First-principles data

Q: What does GGA-PBEsol give for the (11-20) surface of hexagonal IrCo2 in P-6m2 (7.8 Å film) (remark: not the ground state)?
A: The density of states within about 0.2 eV of the Fermi energy is 1.407 states/eV per atom, the spin polarization near the Fermi level is -31.10 % and the max. atomic spin moment m_s is 1.942 μ_B.

Task: estimate the v2-sregTM result for NbIr in P4/mmm.
Answer: density of states within about 0.4 eV of the Fermi energy 0.826 states/eV per atom